{"compound": "Ti₄ScN₆", "space_group": "#63", "method": "r2SCAN", "surface energy of the lowest termination of the easiest face at the N-rich limit [J/m²]": 1.52}
{"compound": "Cu2SiSe2S", "space_group": "Cmc21", "method": "r²SCANh", "calculated band gap [eV]": 1.9}